Q: What does HSE06 give for Mo₃Co₄Sn₂ (P-3m1)?
A: The magnetic moment is 0.85 μB per atom.

Q: What does optB86b-vdW give for α-lead(II) oxide (shear strain of +2.25% between the [100] and [001] directions)?
A: The electron effective mass is 0.31 electron masses.

Q: What does PET-MAD-S 1.6+D3(BJ) (machine-learned potential) give for KCdInCl6 (P312) (remark: without LO-TO splitting)?
A: The highest zone-center phonon is 276 cm⁻¹.

Task: estimate the CHGNet 0.3.0 (machine-learned potential) result for Co₂IrNi₃Ga₂ (P-4m2) ((001) in-plane biaxial strain of +0.75%) (remark: doubtful: it relaxed to a cell whose proportions differ from the given one's by over 8%).
Answer: energy relative to the unstrained cell 0.365 meV/atom and mean in-plane stress, positive in tension 0.723 GPa

Q: What does vdW-DF-cx give for SrAsH (R3m) ((0001) in-plane biaxial strain of +1.5%)?
A: The volume is 22.2 Å³ per atom.

Q: What does HSE12 give for Cs₂Cd₂PBi (P4mm) (cell parameters taken from Cs₂Cd₂AsBi) (remark: doubtful)?
A: The computed smallest direct gap is 0.610 eV.

Q: What does GAM give for SrLaCu₂Al₁₂ (I4/mmm) (remark: doubtful: it includes the strain energy of another functional's geometry)?
A: The formation energy is 0.23 eV per atom.

Q: What does MS-B86bl give for Sc₆MnGeN (F-43m)?
A: The magnetic moment is 0.23 μB per atom.

Task: estimate the HSE06 result for GeTiO₃ (P4mm) (P = 16 GPa).
Answer: computed band gap 2.57 eV

Q: What does HSE06 give for ScAl₆GaN₈ (P3m1)?
A: The computed smallest direct gap is 4.372 eV.

Q: What does r²SCAN give for Sr₂HfSnO₆ (Fm-3m) (P = 10 GPa)?
A: The computed smallest direct gap is 5.448 eV.

Task: estimate the r²SCAN result for Ti₂PtAl₃ (P6₃/mmc).
Answer: computed band gap 0.00 eV